Computed values

Formula & Space group & Theory & Result \\
\hline
perovskite LaRhO3(100)/cubic SnTe(110) stack & - & r²SCAN+rVV10 & interface separation energy 1.23 J/m²; minimum distance across the interface d_min 2.08 angstrom; dipole potential step across the interface -0.315 eV \\
CdGaNO & Pca2_1 & r2SCAN & K0 148 GPa \\